DFT results

Task: estimate the r²SCAN+D3(BJ)-ATM result for SrCaZn2Cl8 (I-4).
Answer: formation energy from the elements -2.14 eV/atom

Q: What does PBEsol give for LaCuAl (No. 44)?
A: The mean atomic volume is 20.8 Å^3/atom.

Task: estimate the PET-OMAD-S (machine-learned potential) result for CdZn2S3 (No. 119) (+1.5% equibiaxial strain in (001)).
Answer: E(ε) − E(0) 2.123 meV atom⁻¹ and half-trace of the in-plane stress tensor (compression negative) 1.071 GPa

Q: What does HSE06 give for Al3In2As5 (Imm2)?
A: The density is 4.561 g/cc, the average distance from each atom to its closest neighbor is 2.493 angstrom, the unit-cell parameter a is 4.130 angstrom, the cell parameter along the b axis is 20.65 angstrom, the cell parameter along the c axis is 5.850 angstrom and the average distance from the In site to its 4 nearest neighbors is 2.627 angstrom.

Task: estimate the PBEsol result for ScW (No. 129) (in the unit cell of TiW) (remark: without LO-TO splitting).
Answer: highest Γ-point phonon frequency 308 cm⁻¹

Task: estimate the r2SCAN result for Hf2Ir2BiSb (No. 115) (remark: without LO-TO splitting).
Answer: highest Γ-point phonon frequency 191 cm⁻¹

Task: estimate the r²SCAN+rVV10 result for MgCdPd3Si (R3m) (+1.6% uniaxial strain along [1-100], other dimensions held).
Answer: density of states N(E) averaged over approximately E_F ± 0.2 eV 0.203 states/eV per atom

Task: estimate the PET-OMAD-S+D3(BJ) (machine-learned potential) result for Na2BaSiTe4 (No. 121) (remark: without LO-TO splitting).
Answer: highest Γ-point phonon frequency 351 cm⁻¹

Q: What does r2SCAN give for InGa5P5Sb (No. 156) (remark: without LO-TO splitting)?
A: The highest Γ-point phonon frequency is 377 cm⁻¹.

Q: What does PBEsol give for Cu3Ir (I4/mmm)?
A: The bulk resistivity × MFP, directional mean is 12.63 10⁻¹⁶ Ω m², the ρλ figure of merit for basal-plane transport is 10.50 10⁻¹⁶ Ω m², the ρλ product along [001] is 21.24 10⁻¹⁶ Ω m², the ν_H is 0.367, the v_L (polycrystal) is 4.778 km/s and the aggregate shear-wave velocity V_S is 2.188 km/s.

Q: What does r2SCAN give for TaZnPtNi (No. 119)?
A: The density of states N(E) averaged over approximately E_F ± 0.2 eV is 0.579 states/eV per atom, the average Fermi velocity is 3.299 10⁵ m/s, the orientationally averaged unscreened plasma frequency is 3.742 eV, the free-carrier plasma energy in the ab plane is 4.389 eV, the c-axis unscreened plasma energy is 1.862 eV and the bulk resistivity × MFP, directional mean is 14.34 10⁻¹⁶ Ω m².

Q: What does AM05 give for MgSe2 (R-3m)?
A: The lowest optical-branch frequency at the BZ center (negative for an imaginary mode) is 85.11 cm⁻¹.